Task: estimate the DFT-r2SCAN result for As2 Cu2 Hf1 (No. 164).
Answer: volume per atom 16.9 Å3/atom

Task: estimate the DFT-PBEsol result for Bi2 Pt1 Se1 (No. 166).
Answer: volume per atom 24.7 Å3/atom

Task: estimate the DFT-r2SCAN result for Ge1 In3 (No. 139).
Answer: volume per atom 24.6 Å3/atom

Q: What does PET-OMAD-S (machine-learned potential) give for Hf1 In1 Pd1 (No. 189)?
A: The volume per atom is 18.6 Å3/atom.